DFT results

formula	symmetry	system	functional	remark	result	experiment
cubic ReWO6	Fm-3m	tantalum incorporated on the tungsten sublattice, 1 in 4	r2SCAN	doubtful	substitution energy E_sub -1.79 eV	-
monoclinic TiHfGeSi3(1 0 0) slab	C2	6.4 Å film	PBEsol	-	computed VBM–CBM gap 0.00 eV	-
TiTaCN	R3m	S substituting for N, 1 in 7	PBE	doubtful: it includes the strain energy of another functional's geometry	substitution energy E_sub 2.40 eV	-
zinc-blende GaP(1 1 0) slab	-	7.8 Å film	PBE0@PBE	-	electron affinity 3.54 eV	electron affinity = 3.45 eV (single crystal, (110) face, cleaved surface, approximate preliminary value, photoemission)
WRuP2	Pmn21	(010) surface, 5.8 Å film	PBEsol	-	mean nearest-neighbour distance 2.390 angstrom; film thickness t from the outermost nuclear positions 4.608 angstrom; min. internuclear distance 2.384 angstrom	-
tetragonal Pt2LaGeSi	P4/nmm	-	PW91	-	density of states within about 0.4 eV of the Fermi energy 0.518 states/eV per atom	-
hexagonal NbTa4N5	P-6m2	molybdenum incorporated on the niobium sublattice, 1 in 4	PBE	-	density of states within about 0.4 eV of the Fermi energy 0.073 states/eV per atom	-
LiSbS2	P21/m	-	r2SCAN	-	CBM effective mass 0.42 m₀	-